Simulation summary

Q: What does r²SCAN give for a randomly substituted solid solution of Y$_{0.25}$Bi$_{0.75}$VO$_4$ (No. 141)?
A: The mixing energy is 1.9 meV atom⁻¹, the solid-solution interaction parameter W is 0.062 eV per shared site, the ρ is 5.78 g/cc and the excess volume relative to Vegard's law is 0.0 %.

Task: estimate the r²SCAN result for a randomly substituted solid solution of Ni$_{0.75}$Fe$_{2.25}$P (No. 82).
Answer: mixing energy 12.9 meV atom⁻¹, solid-solution interaction parameter W 0.092 eV per shared site, net spin magnetic moment per atom 1.37 μ_B/atom, ρ 7.39 g/cc and excess volume relative to Vegard's law 0.7 %

Task: estimate the r2SCAN+rVV10 result for a randomly substituted solid solution of CdSe$_{0.932}$O$_{0.068}$ (No. 186).
Answer: mixing energy 18.5 meV atom⁻¹, solid-solution interaction parameter W 0.581 eV per shared site, ρ 5.69 g/cc and excess volume relative to Vegard's law -0.3 %

Task: estimate the r²SCAN result for a randomly substituted solid solution of Ba$_{0.938}$Ru$_{0.062}$O (No. 225).
Answer: mixing energy 29.2 meV atom⁻¹, solid-solution interaction parameter W 0.998 eV per shared site, net spin magnetic moment per atom 0.06 μ_B/atom, ρ 6.04 g/cc and excess volume relative to Vegard's law 1.3 %

Task: estimate the r²SCAN result for a randomly substituted solid solution of SiGeON$_2$ (No. 36).
Answer: mixing energy 8.7 meV atom⁻¹, solid-solution interaction parameter W 0.087 eV per shared site, ρ 3.76 g/cc and excess volume relative to Vegard's law -0.3 %

Task: estimate the r²SCAN result for a randomly substituted solid solution of BaSn$_{0.2}$Zr$_{0.8}$(PO$_4$)$_2$ (No. 12).
Answer: mixing energy 0.8 meV atom⁻¹, solid-solution interaction parameter W 0.062 eV per shared site, ρ 3.95 g/cc and excess volume relative to Vegard's law -0.1 %

Task: estimate the r²SCAN result for a random alloy of AgGa0.5Al0.5O2 (R-3m).
Answer: mixing energy 4.7 meV atom⁻¹, solid-solution interaction parameter W 0.075 eV per shared site, ρ 6.80 g/cc and excess volume relative to Vegard's law 0.0 %

Task: estimate the r²SCAN result for a random alloy of RuAl0.233Ga0.767 (Pm-3m).
Answer: mixing energy -4.3 meV atom⁻¹, solid-solution interaction parameter W -0.048 eV per shared site, ρ 9.95 g/cc and excess volume relative to Vegard's law 0.0 %

Q: What does r2SCAN+U give for a randomly substituted solid solution of Sr$_2$V$_{0.75}$Cr$_{0.25}$O$_4$ (No. 139)?
A: The mixing energy is -24.0 meV atom⁻¹, the solid-solution interaction parameter W is -0.897 eV per shared site, the net spin magnetic moment per atom is 0.00 μ_B/atom, the ρ is 5.21 g/cc and the excess volume relative to Vegard's law is -0.3 %.

Q: What does r²SCAN give for a random alloy of Nb1.5Ti0.5AlC (P63/mmc)?
A: The mixing energy is -14.6 meV atom⁻¹, the solid-solution interaction parameter W is -0.156 eV per shared site, the ρ is 5.85 g/cc and the excess volume relative to Vegard's law is -0.1 %.

Q: What does r2SCAN+rVV10 give for a randomly substituted solid solution of PbSe$_{0.378}$S$_{0.622}$ (No. 225)?
A: The mixing energy is 5.4 meV atom⁻¹, the solid-solution interaction parameter W is 0.046 eV per shared site, the ρ is 7.83 g/cc and the excess volume relative to Vegard's law is 0.1 %.

Q: What does r2SCAN+rVV10 give for a random alloy of Hg0.257Zn0.743Se (F-43m)?
A: The mixing energy is 11.0 meV atom⁻¹, the solid-solution interaction parameter W is 0.115 eV per shared site, the ρ is 6.21 g/cc and the excess volume relative to Vegard's law is -0.3 %.

Q: What does r2SCAN+rVV10 give for a randomly substituted solid solution of PbTe$_{0.629}$Se$_{0.371}$ (No. 225)?
A: The mixing energy is 13.7 meV atom⁻¹, the solid-solution interaction parameter W is 0.117 eV per shared site, the ρ is 8.17 g/cc and the excess volume relative to Vegard's law is 0.1 %.

Q: What does r²SCAN give for a random alloy of MgSiP1.267As0.733 (I-42d)?
A: The mixing energy is 4.1 meV atom⁻¹, the solid-solution interaction parameter W is 0.036 eV per shared site, the ρ is 2.80 g/cc and the excess volume relative to Vegard's law is -0.1 %.

Task: estimate the r²SCAN result for a randomly substituted solid solution of Y$_{0.5}$La$_{1.5}$O$_3$ (No. 206).
Answer: mixing energy 18.5 meV atom⁻¹, solid-solution interaction parameter W 0.246 eV per shared site, ρ 5.71 g/cc and excess volume relative to Vegard's law -0.1 %

Q: What does r²SCAN give for a random alloy of ZnSe0.364S0.636 (F-43m)?
A: The mixing energy is 7.6 meV atom⁻¹, the solid-solution interaction parameter W is 0.066 eV per shared site, the ρ is 4.60 g/cc and the excess volume relative to Vegard's law is -0.1 %.

Task: estimate the r2SCAN+rVV10 result for a randomly substituted solid solution of Pb$_{0.233}$La$_{0.767}$S (No. 225).
Answer: mixing energy 54.0 meV atom⁻¹, solid-solution interaction parameter W 0.604 eV per shared site, ρ 6.05 g/cc and excess volume relative to Vegard's law 0.7 %

Q: What does r2SCAN+rVV10 give for a randomly substituted solid solution of Pb$_{0.743}$Cd$_{0.257}$Te (No. 225) (remark: The semilocal gap was 0.16 eV narrower at other k-points than at the end members' valleys, so the gap is too wide by about that)?
A: The mixing energy is 8.5 meV atom⁻¹, the solid-solution interaction parameter W is 0.089 eV per shared site, the ρ is 7.95 g/cc and the excess volume relative to Vegard's law is 0.0 %.

Q: What does r²SCAN give for a random alloy of Sc0.733Y0.267Se (Fm-3m)?
A: The mixing energy is 13.2 meV atom⁻¹, the solid-solution interaction parameter W is 0.135 eV per shared site, the ρ is 5.28 g/cc and the excess volume relative to Vegard's law is 0.4 %.

Q: What does r2SCAN+rVV10 give for a randomly substituted solid solution of SnS$_{0.9}$Se$_{0.1}$ (No. 62)?
A: The mixing energy is 1.7 meV atom⁻¹, the solid-solution interaction parameter W is 0.038 eV per shared site, the ρ is 5.19 g/cc and the excess volume relative to Vegard's law is 0.2 %.

Task: estimate the r²SCAN result for a randomly substituted solid solution of Ba$_{0.486}$Ca$_{0.514}$F$_2$ (No. 225).
Answer: mixing energy 54.8 meV atom⁻¹, solid-solution interaction parameter W 0.659 eV per shared site, ρ 4.22 g/cc and excess volume relative to Vegard's law 0.9 %

Q: What does r²SCAN give for a randomly substituted solid solution of ScMg$_{0.233}$Al$_{0.767}$ (No. 221)?
A: The mixing energy is -21.1 meV atom⁻¹, the solid-solution interaction parameter W is -0.236 eV per shared site, the net spin magnetic moment per atom is 0.00 μ_B/atom, the ρ is 2.97 g/cc and the excess volume relative to Vegard's law is -0.5 %.

Q: What does r2SCAN+rVV10 give for a randomly substituted solid solution of CdSn$_{0.9}$Si$_{0.1}$As$_2$ (No. 122)?
A: The mixing energy is 3.0 meV atom⁻¹, the solid-solution interaction parameter W is 0.132 eV per shared site, the ρ is 5.61 g/cc and the excess volume relative to Vegard's law is 0.0 %.

Q: What does r2SCAN+rVV10 give for a randomly substituted solid solution of Ge$_{0.625}$Cu$_{0.375}$Se (No. 62) (remark: The cell didn't keep the structure that is given, since its atoms moved up to 1.9 Å from their sites, so its values are those of a distorted form)?
A: The mixing energy is 46.2 meV atom⁻¹, the solid-solution interaction parameter W is 0.394 eV per shared site, the net spin magnetic moment per atom is 0.00 μ_B/atom, the ρ is 5.96 g/cc and the excess volume relative to Vegard's law is -4.7 %.